Compound, Case, Theory, Result
"Al(CH3)3 + PH3 → Al(CH3)2(PH2) + CH4 TS (protolysis, gas phase)", on the singlet surface, ωB97X-D3(BJ), d(H–C) of the forming bond 1.53 angstrom; Mayer bond order of the incipient H···C bond 0.29
product complex of the gas-phase protolysis Ti(N(CH3)2)3Cp + HI → Ti(N(CH3)2)3I + CpH, singlet state, ωB97X-D3(BJ), H–C distance (bond formed in the reaction) 1.11 angstrom; MBO of the H–C bond that forms in the reaction 0.91
the product complex of the gas-phase protolysis NiCp2 + CH3CH2OH → Ni(CH3CH2O)Cp + CpH, triplet, ωB97X-D3(BJ), H–C distance (bond formed in the reaction) 1.11 angstrom; MBO of the H–C bond that forms in the reaction 0.91
"Pt(CH2CHCH2)2 + HI → Pt(CH2CHCH2)I + CH3CHCH2 TS (protolysis, gas phase)", "2-step reaction in the singlet state, step 1", ωB97X-D3(BJ), H–C distance (bond formed in the reaction) 2.41 angstrom; MBO of the H–C bond that forms in the reaction 0.07